DFT results

| Compound | Theory | Remark | Enthalpy change of the reaction at 298 K [kJ mol⁻¹] |
|---|---|---|---|
| gas-phase reaction Zn(NEtMe)2 + H2O → Zn(NEtMe)(OH) + HNEtMe | ωB97M(2)//PBE0-D3(BJ) | not checked against measurements | -20.1 |